Simulation summary

[PET-MAD-S 1.6 (machine-learned potential)] Tl2SeI4 (space group I4/mmm), (101) surface, 5.9 Å film: surface energy per unit area = 0.08 J m⁻²
[BLYP] Cs2AuBr7 (space group I4/mmm), (100) face, thickness t = 15.9 Å (remark: doubtful: it includes the strain energy of another functional's geometry): surface energy per unit area = 0.08 J m⁻²
[LDA] diboron trioxide-II, (010) face, thickness t = 9.2 Å (remark: doubtful: it includes the strain energy of another functional's geometry): surface energy per unit area = 0.91 J m⁻²; vs experiment: B2O3 (phase not stated): mean surface energy = 0.096 J/m² (solid)
[PBEsol+D3] SrAu2SiSe4 (space group I222), (100) face, thickness t = 16.4 Å (remark: doubtful: it includes the strain energy of another functional's geometry): surface energy per unit area = 0.79 J m⁻²
[r2SCAN] HfZrTa2Si2 (space group I4mm), (100) surface, 5.7 Å film: surface energy per unit area = 2.58 J m⁻²
[r2SCAN] SrCuP (space group P-6m2), (11-20) face, thickness t = 6.1 Å: surface energy per unit area = 1.02 J m⁻²
[PBEsol] Ag2InBS4 (space group I-4), (100) surface, 5.5 Å film: surface energy per unit area = 0.45 J m⁻²
[optB88-vdW] Ca4IrCu (space group C2/c), (001) face, thickness t = 10.6 Å (remark: doubtful: it includes the strain energy of another functional's geometry): surface energy per unit area = 0.81 J m⁻²
[SCAN] LiTaO3 (lithium metatantalate) (space group Cmcm), (010) face, thickness t = 11.3 Å (remark: doubtful: it includes the strain energy of another functional's geometry): surface energy per unit area = 3.34 J m⁻²
[PET-OMat-S (machine-learned potential)] MnNiGe (space group Pnma), (001) face, thickness t = 10.5 Å: surface energy per unit area = 1.67 J m⁻²
[r2SCAN+rVV10] RhNiCuZn (space group F-43m), (110) surface, 4.1 Å film: surface energy per unit area = 2.01 J m⁻²
[PBEsol] AuSb (space group R-3m), (11-20) face, thickness t = 4.1 Å: surface energy per unit area = 0.55 J m⁻²